Simulation summary

tetragonal CeCoSb2 (cerium cobalt antimonide) in P4/nmm was studied in DFT-r2SCAN (remark: doubtful), where its net moment equals 0.15 μB per atom.

Within PET-OMAD-S (machine-learned potential), monoclinic Y2VIrRh2 intermetallic in C2/m is found to have a transverse speed of sound in a polycrystal of 2.380 km/s and an elastic Debye temperature of 307.8 K.

Within DFT-HSE06, the (010) surface of SrCa5Se6 in C2/m (18.9 Å film) is found to have a mean distance to the nearest neighbour of 2.923 Å, a distance between the film's outermost nuclei of 17.11 Å and a shortest distance between two atoms of 2.853 Å.

Within DFT-r2SCAN, the In_Mg defect (site 3 of 3) in tetragonal Mg5Pd4Sn intermetallic in P4/mmm (on 1 of 20 sublattice sites) is found to have a density of states within about 0.4 eV of the Fermi level of 0.309 states/eV per atom.

A neutral Sn interstitial in CaSn2S5 in Pmmn (32-atom cell, from the pure elements) was studied in TM (remark: doubtful: it includes the strain energy of another functional's geometry), where its defect formation energy equals -0.20 eV.

Within SevenNet-l3i5 (machine-learned potential), a (110) slab of cubic AlY intermetallic in Pm-3m (7.6 Å slab) is found to have a surface energy of 0.86 J/m².

Within DD-r2SCANH, KMnCl3 in P4/mbm (remark: not the ground state) is found to have a calculated band gap of 5.55 eV.

monoclinic Ga8SeS7 in Cm was studied in PET-OMat-S+D3(BJ) (machine-learned potential), where its bulk modulus equals 36 GPa.

orthorhombic SnSrSeTe in Pmm2 was studied in DFT-HSE06, where its calculated widest gap near the Fermi level equals 0.791 eV and its calculated gap between filled and empty levels equals 0.791 eV.

Within DFT-r2SCAN, orthorhombic Ti3CoRu2Si3 (titanium cobalt ruthenium silicide) in Amm2 is found to have a volume of 13.7 Å³ per atom.

A (100) slab of orthorhombic TiVO4 (titanium vanadium oxide) in Pmma (3.8 Å slab) was studied in DFT-PBEsol (remark: doubtful), where its surface energy equals 0.47 J/m².

Within r2SCAN+rVV10, the neutral V_Mo defect (8-fold site) in tetragonal Ta5Mo4Fe intermetallic in P4/mmm (40 atoms per supercell) is found to have a density of states within about 0.4 eV of the Fermi level of 0.738 states/eV per atom, a spin polarisation near the Fermi level of 6.14 %, a net spin moment of the cell of 3.521 μB and a largest spin moment on one atom of 1.793 μB.